Simulation summary

HSE06 run on N-on-O substitutional defect near the amorphous SiO₂/amorphous InGaZnO₄ heterointerface, site in the amorphous InGaZnO₄ film, 0.8 Å off interface 1, bonds to 1 gallium, 1 indium and 1 silicon (remark: one site in one model) finished: total spin moment in charge state +1 = 0.00 Bohr magnetons, shortest bond length of the N atom, to O, charge state +1 = 1.515 angstrom, IAO partial charge on N (charge state +1) = -0.60 e
HSE06 run on phosphorus vacancy near the interface of Al₂O₃ with the In-terminated (001) surface of InP, 7.9 Å into the InP from interface 2, the lower cation-terminated (001) face of InP against Al2O3, at a site bonded to 4 In (remark: one site in one model) finished: total spin moment in charge state 0 = 1 Bohr magnetons, shortest In-In distance across the vacancy in charge state 0 = 3.18 angstrom, peak single-atom spin from Hirshfeld population analysis, on In, in the 0 charge state = 0.33 Bohr magnetons